Simulation summary

| crystal | case | method | remark | result |
|---|---|---|---|---|
| 3C-SiC (F-43m) with O on 1.56% of the Si sites (7.6×10²⁰ cm⁻³) | periodic array of neutral dopants, at the undoped r2SCAN lattice, site symmetry mm2, no spin-orbit coupling | TASK on r²SCAN geometries | not checked against measurements | theoretical average energy above E<sub>V</sub> of the second-lowest majority-spin defect band in the gap 0.54 eV; theoretical lower edge of the second-lowest majority-spin in-gap impurity band relative to the valence band maximum 0.47 eV; theoretical upper band edge of the second-lowest majority-spin defect band in the gap, relative to the valence band top 0.69 eV; occupation of the second-lowest majority-spin in-gap impurity band 100 %; share on O of the second-lowest majority-spin impurity band in the gap 22 %; projection of the second-lowest majority-spin in-gap impurity band onto the atoms adjacent to O 43 % |
| Mo-doped MgZnO<sub>2</sub> (Pmc2₁), 12.5% Mo_Zn, 2.6×10²¹ cm⁻³ | ordered alloy, neutral dopant supercell, cell not relaxed after doping (undoped r2SCAN lattice), m site, no spin-orbit | DFT (r2SCAN) | not checked against measurements; the host is distorted throughout the cell; another form is close in energy, and other methods may prefer it; the valence band edge is ill-defined | theoretical average energy above E<sub>V</sub> of the second-lowest majority-spin defect band in the gap 2.06 eV; theoretical lower edge of the second-lowest majority-spin in-gap impurity band relative to the valence band maximum 2.01 eV; theoretical upper band edge of the second-lowest majority-spin defect band in the gap, relative to the valence band top 2.13 eV; occupation of the second-lowest majority-spin in-gap impurity band 100 %; share on Mo of the second-lowest majority-spin impurity band in the gap 69 %; projection of the second-lowest majority-spin in-gap impurity band onto the atoms adjacent to Mo 15 % |
| Te-doped AlN (P63mc, 6.25% of N sites substituted, 3.0×10²¹ cm⁻³) | neutral dopants in a periodic supercell, undoped r2SCAN lattice parameters, without SOC | DFT (r2SCAN) | not checked against measurements; the structure may be peculiar to so small a cell | theoretical average energy above E<sub>V</sub> of the second-lowest majority-spin defect band in the gap 0.80 eV; theoretical lower edge of the second-lowest majority-spin in-gap impurity band relative to the valence band maximum 0.13 eV; theoretical upper band edge of the second-lowest majority-spin defect band in the gap, relative to the valence band top 1.33 eV; occupation of the second-lowest majority-spin in-gap impurity band 100 %; share on Te of the second-lowest majority-spin impurity band in the gap 47 %; projection of the second-lowest majority-spin in-gap impurity band onto the atoms adjacent to Te 11 % |
| HfS<sub>2</sub> (P-3m1) with Nb replacing 11.1% of the Hf atoms, i.e. 1.7×10²¹ Nb atoms per cm³ | bulk layered structure, periodically repeated neutral impurities, r2SCAN+rVV10 lattice of the pure host, spin-orbit coupling not included | TASK on r²SCAN+rVV10 geometries | not checked against measurements; its carriers are neither clearly free nor bound | theoretical average energy above E<sub>V</sub> of the second-lowest majority-spin defect band in the gap 1.60 eV; theoretical lower edge of the second-lowest majority-spin in-gap impurity band relative to the valence band maximum 1.39 eV; theoretical upper band edge of the second-lowest majority-spin defect band in the gap, relative to the valence band top 1.67 eV; occupation of the second-lowest majority-spin in-gap impurity band 0.0 %; share on Nb of the second-lowest majority-spin impurity band in the gap 63 %; projection of the second-lowest majority-spin in-gap impurity band onto the atoms adjacent to Nb 14 % |
| 4H-SiC:Mn (P63mc, [Mn] = 1.3×10²¹ cm⁻³, 2.78% of Si sites) | periodic supercell, dopant charge state q = 0, k site next to 4 C, undoped r2SCAN cell parameters, site point group 3m, SOC not included | TASK on r²SCAN geometries | not checked against measurements; another form is close in energy, and other methods may prefer it | theoretical average energy above E<sub>V</sub> of the second-lowest majority-spin defect band in the gap 1.48 eV; theoretical lower edge of the second-lowest majority-spin in-gap impurity band relative to the valence band maximum 1.15 eV; theoretical upper band edge of the second-lowest majority-spin defect band in the gap, relative to the valence band top 1.64 eV; occupation of the second-lowest majority-spin in-gap impurity band 7 %; share on Mn of the second-lowest majority-spin impurity band in the gap 44 %; projection of the second-lowest majority-spin in-gap impurity band onto the atoms adjacent to Mn 29 % |
| Fd-3m Si_(1−x)Mn_x with x = 1.56% (7.7×10²⁰ substitutional Mn atoms per cm³) | neutral impurities periodically arranged on sites of -43m symmetry, undoped crystal's r2SCAN cell dimensions, no spin-orbit interaction | HSE06 on r²SCAN geometries | not checked against measurements; the valence band edge is ill-defined | theoretical average energy above E<sub>V</sub> of the second-lowest majority-spin defect band in the gap 0.70 eV; theoretical lower edge of the second-lowest majority-spin in-gap impurity band relative to the valence band maximum 0.50 eV; theoretical upper band edge of the second-lowest majority-spin defect band in the gap, relative to the valence band top 0.88 eV; occupation of the second-lowest majority-spin in-gap impurity band 0.0 %; share on Mn of the second-lowest majority-spin impurity band in the gap 21 %; projection of the second-lowest majority-spin in-gap impurity band onto the atoms adjacent to Mn 30 % |